DFT results

When Hf on As's site in monoclinic As2Se3 (P21/c) (on the 4e site with 3 Se neighbours at a mean 2.42 Å) is calculated with HSE06 (remark: a charge may not be stable; this method missed its lab check on levels), the zero-phonon line for hole capture in charge state 0 is 1.41 eV. When zirconium-site gold in polar orthorhombic ZrO$_2$ is calculated with DD-RSH-CAM, the zero-phonon line for hole capture in charge state -2 is 3.24 eV, the d$_{FC}$ (hole capture, initial charge state -2) is 1.32 eV, the average phonon energy for hole capture in charge state -2 is 62 meV, the lower limit of the Huang-Rhys parameter for hole capture at q = -2 is 21.5, the classical hole capture barrier (q = -2) is 0.69 eV and the peak emission energy E$_{em}$ for hole capture at charge -2 (if radiative) is 1.91 eV. We ran r2SCAN with HSE06 band edges on oxygen-site sulfur in ferroelectric TaLiO$_3$ (R3c, No. 161) and found that its zero-phonon line for hole capture in charge state +1 is 2.87 eV, its d$_{FC}$ (hole capture, initial charge state +1) is 2.33 eV, its average phonon energy for hole capture in charge state +1 is 21 meV, its lower limit of the Huang-Rhys parameter for hole capture at q = +1 is 111.9 and its classical hole capture barrier (q = +1) is 0.03 eV. We ran DD-RSH-CAM on aluminum-site cadmium in ordered In$_{0.125}$Al$_{0.875}$N (Cm, No. 8) (alloy with ordered site occupancy, 2a crystallographic site with 4 adjacent nitrogen atoms, 1.91 Å away on average) (remark: a lower state may be missing; this method missed its lab check on levels) and found that its no-phonon line energy for electron trapping by the defect in charge state 0 is 3.78 eV, its reorganization energy for electron capture by the q = 0 defect is 0.62 eV, its mean phonon energy ħω for electron capture at q = 0 is 74 meV, its lower bound on the HR factor for electron capture at charge 0 is 8.4, its classical CC-diagram barrier to nonradiative electron trapping by a defect of charge 0 is 4.04 eV and its PL peak position for radiative electron capture by the 0 charge state is 3.16 eV. We ran DD-RSH-CAM on Fe on W's site in 2H-WSe2 (P63/mmc) (remark: a less sure level; this method missed its lab check on levels) and found that its no-phonon line energy for electron trapping by the defect in charge state 0 is 0.85 eV, its reorganization energy for electron capture by the q = 0 defect is 0.02 eV, its PL peak position for radiative electron capture by the 0 charge state is 0.83 eV and its luminescence band width at 300 K for capture of an electron by the defect with charge 0 is 0.08 eV. We ran DD-RSH-CAM on a ruthenium interstitial defect in HfO$_2$ (Pca2$_1$, No. 29) (remark: a lower state may be missing; a charge may not be stable; this method missed its lab check on levels) and found that its zero-phonon line for hole capture in charge state +1 is 4.41 eV, its d$_{FC}$ (hole capture, initial charge state +1) is 1.98 eV, its average phonon energy for hole capture in charge state +1 is 50 meV, its lower limit of the Huang-Rhys parameter for hole capture at q = +1 is 39.4, its classical hole capture barrier (q = +1) is 0.75 eV and its peak emission energy E$_{em}$ for hole capture at charge +1 (if radiative) is 2.44 eV. We ran HSE06 on silicon-site potassium in β-Si$_3$N$_4$ and found that its no-phonon line energy for electron trapping by the defect in charge state -2 is 3.09 eV, its reorganization energy for electron capture by the q = -2 defect is 0.89 eV, its mean phonon energy ħω for electron capture at q = -2 is 94 meV, its lower bound on the HR factor for electron capture at charge -2 is 9.6, its classical CC-diagram barrier to nonradiative electron trapping by a defect of charge -2 is 1.34 eV and its PL peak position for radiative electron capture by the -2 charge state is 2.19 eV. We ran HSE06 on Ti on Cd's site in zinc-blende CdS (F-43m) (remark: this method missed its lab check on levels) and found that its no-phonon line energy for electron trapping by the defect in charge state +2 is 1.27 eV, its reorganization energy for electron capture by the q = +2 defect is 0.55 eV, its mean phonon energy ħω for electron capture at q = +2 is 39 meV, its lower bound on the HR factor for electron capture at charge +2 is 14.0, its classical CC-diagram barrier to nonradiative electron trapping by a defect of charge +2 is 0.24 eV and its PL peak position for radiative electron capture by the +2 charge state is 0.72 eV. When interstitial F in wurtzite ZnO (P63mc) is calculated with r2SCAN with HSE06 band edges + a polaron self-interaction correction (remark: a lower state may be missing), the no-phonon line energy for electron trapping by the defect in charge state 0 is 1.63 eV, the reorganization energy for electron capture by the q = 0 defect is 1.00 eV, the mean phonon energy ħω for electron capture at q = 0 is 42 meV, the classical CC-diagram barrier to nonradiative electron trapping by a defect of charge 0 is 0.10 eV and the luminescence band width at 300 K for capture of an electron by the defect with charge 0 is 0.59 eV. When indium-site cerium in GaInZnO$_4$ (R3m, No. 160) is calculated with HSE06 (remark: not checked against measurements), the zero-phonon line for hole capture in charge state 0 is 2.70 eV, the d$_{FC}$ (hole capture, initial charge state 0) is 1.06 eV, the average phonon energy for hole capture in charge state 0 is 64 meV, the lower limit of the Huang-Rhys parameter for hole capture at q = 0 is 16.6, the classical hole capture barrier (q = 0) is 0.63 eV and the peak emission energy E$_{em}$ for hole capture at charge 0 (if radiative) is 1.64 eV. When oxygen-site arsenic in Al$_5$Y$_3$O$_{12}$ garnet is calculated with r2SCAN with HSE06 band edges (remark: this method missed its lab check on levels), the zero-phonon line for hole capture in charge state -1 is 4.04 eV, the d$_{FC}$ (hole capture, initial charge state -1) is 1.01 eV, the average phonon energy for hole capture in charge state -1 is 65 meV, the lower limit of the Huang-Rhys parameter for hole capture at q = -1 is 15.7, the classical hole capture barrier (q = -1) is 2.25 eV and the emission bandwidth at 300 K for hole capture by a center of charge -1 is 0.65 eV. We ran HSE06 on Zn on Ga's site in wurtzite GaN (P63mc) (remark: not checked against measurements) and found that its no-phonon line energy for electron trapping by the defect in charge state 0 is 2.91 eV, its reorganization energy for electron capture by the q = 0 defect is 0.35 eV, its mean phonon energy ħω for electron capture at q = 0 is 60 meV, its lower bound on the HR factor for electron capture at charge 0 is 5.8, its classical CC-diagram barrier to nonradiative electron trapping by a defect of charge 0 is 4.72 eV and its PL peak position for radiative electron capture by the 0 charge state is 2.56 eV. We ran DD-RSH-CAM on As on Zn's site in zinc-blende ZnSe (F-43m) and found that its zero-phonon line for hole capture in charge state 0 is 1.99 eV, its d$_{FC}$ (hole capture, initial charge state 0) is 0.82 eV, its average phonon energy for hole capture in charge state 0 is 13 meV, its lower limit of the Huang-Rhys parameter for hole capture at q = 0 is 61.6, its classical hole capture barrier (q = 0) is 0.42 eV and its peak emission energy E$_{em}$ for hole capture at charge 0 (if radiative) is 1.17 eV. We ran HSE06 on a substitutional aluminum atom in cubic diamond (C) (remark: not checked against measurements) and found that its no-phonon line energy for electron trapping by the defect in charge state 0 is 4.37 eV, its reorganization energy for electron capture by the q = 0 defect is 0.19 eV, its mean phonon energy ħω for electron capture at q = 0 is 146 meV, its lower bound on the HR factor for electron capture at charge 0 is 1.3, its classical CC-diagram barrier to nonradiative electron trapping by a defect of charge 0 is 22.58 eV and its PL peak position for radiative electron capture by the 0 charge state is 4.17 eV. When O on F's site in α-AlF3 (R-3c) is calculated with r2SCAN with HSE06 band edges (remark: this method missed its lab check on levels), the no-phonon line energy for electron trapping by the defect in charge state 0 is 5.28 eV, the reorganization energy for electron capture by the q = 0 defect is 1.86 eV, the mean phonon energy ħω for electron capture at q = 0 is 73 meV, the lower bound on the HR factor for electron capture at charge 0 is 25.6, the classical CC-diagram barrier to nonradiative electron trapping by a defect of charge 0 is 1.58 eV and the luminescence band width at 300 K for capture of an electron by the defect with charge 0 is 0.92 eV. When tin-site gold in rutile SnO$_2$ is calculated with HSE06 (remark: a lower state may be missing), the zero-phonon line for hole capture in charge state 0 is 1.87 eV, the d$_{FC}$ (hole capture, initial charge state 0) is 1.12 eV, the average phonon energy for hole capture in charge state 0 is 61 meV, the lower limit of the Huang-Rhys parameter for hole capture at q = 0 is 18.3, the classical hole capture barrier (q = 0) is 0.13 eV and the peak emission energy E$_{em}$ for hole capture at charge 0 (if radiative) is 0.75 eV. When boron-site rhenium in hexagonal BN is calculated with DD-RSH-CAM, the no-phonon line energy for electron trapping by the defect in charge state +1 is 3.71 eV, the reorganization energy for electron capture by the q = +1 defect is 0.48 eV, the mean phonon energy ħω for electron capture at q = +1 is 119 meV, the classical CC-diagram barrier to nonradiative electron trapping by a defect of charge +1 is 5.39 eV, the PL peak position for radiative electron capture by the +1 charge state is 3.23 eV and the luminescence band width at 300 K for capture of an electron by the defect with charge +1 is 0.57 eV. When phosphorus-site boron in cubic InP (F$\bar{4}$3m, No. 216) is calculated with HSE06, the no-phonon line energy for electron trapping by the defect in charge state -1 is 0.84 eV, the reorganization energy for electron capture by the q = -1 defect is 0.21 eV, the mean phonon energy ħω for electron capture at q = -1 is 35 meV, the lower bound on the HR factor for electron capture at charge -1 is 6.0, the classical CC-diagram barrier to nonradiative electron trapping by a defect of charge -1 is 0.48 eV and the PL peak position for radiative electron capture by the -1 charge state is 0.63 eV. When a boron interstitial defect in 3C-SiC is calculated with HSE06 (remark: a lower state may be missing; a charge may not be stable; this method missed its lab check on levels), the zero-phonon line for hole capture in charge state +2 is 1.40 eV, the d$_{FC}$ (hole capture, initial charge state +2) is 0.78 eV, the average phonon energy for hole capture in charge state +2 is 69 meV, the lower limit of the Huang-Rhys parameter for hole capture at q = +2 is 11.3, the classical hole capture barrier (q = +2) is 0.12 eV and the peak emission energy E$_{em}$ for hole capture at charge +2 (if radiative) is 0.62 eV. When silicon-site gadolinium in zircon (ZrSiO$_4$) is calculated with DD-RSH-CAM (remark: a charge may not be stable; this method missed its lab check on levels), the no-phonon line energy for electron trapping by the defect in charge state 0 is 5.26 eV, the reorganization energy for electron capture by the q = 0 defect is 1.85 eV, the mean phonon energy ħω for electron capture at q = 0 is 87 meV, the classical CC-diagram barrier to nonradiative electron trapping by a defect of charge 0 is 1.56 eV, the PL peak position for radiative electron capture by the 0 charge state is 3.41 eV and the luminescence band width at 300 K for capture of an electron by the defect with charge 0 is 0.98 eV. When interstitial C in wurtzite AlN (P63mc) is calculated with DD-RSH-CAM (remark: a lower state may be missing; this method missed its lab check on levels), the zero-phonon line for hole capture in charge state 0 is 3.51 eV, the d$_{FC}$ (hole capture, initial charge state 0) is 1.33 eV, the average phonon energy for hole capture in charge state 0 is 108 meV, the lower limit of the Huang-Rhys parameter for hole capture at q = 0 is 12.4, the classical hole capture barrier (q = 0) is 0.89 eV and the peak emission energy E$_{em}$ for hole capture at charge 0 (if radiative) is 2.18 eV. When gallium-site chromium in zincblende GaSb (F$\bar{4}$3m, No. 216) is calculated with r2SCAN+rVV10 with HSE06 band edges (remark: an unsure finite-size correction; this method missed its lab check on levels), the zero-phonon line for hole capture in charge state -1 is 0.46 eV, the d$_{FC}$ (hole capture, initial charge state -1) is 0.09 eV and the emission bandwidth at 300 K for hole capture by a center of charge -1 is 0.16 eV. We ran r2SCAN with HSE06 band edges on tantalum-site gallium in B-Ta$_2$O$_5$ and found that its no-phonon line energy for electron trapping by the defect in charge state -1 is 3.51 eV, its reorganization energy for electron capture by the q = -1 defect is 1.48 eV, its mean phonon energy ħω for electron capture at q = -1 is 52 meV, its lower bound on the HR factor for electron capture at charge -1 is 28.2, its classical CC-diagram barrier to nonradiative electron trapping by a defect of charge -1 is 0.70 eV and its luminescence band width at 300 K for capture of an electron by the defect with charge -1 is 0.75 eV. When boron-site sodium in c-BP is calculated with r2SCAN with HSE06 band edges (remark: not converged with the cell's size), the no-phonon line energy for electron trapping by the defect in charge state +1 is 1.28 eV, the reorganization energy for electron capture by the q = +1 defect is 0.08 eV, the mean phonon energy ħω for electron capture at q = +1 is 71 meV, the lower bound on the HR factor for electron capture at charge +1 is 1.2, the classical CC-diagram barrier to nonradiative electron trapping by a defect of charge +1 is 4.29 eV and the luminescence band width at 300 K for capture of an electron by the defect with charge +1 is 0.19 eV.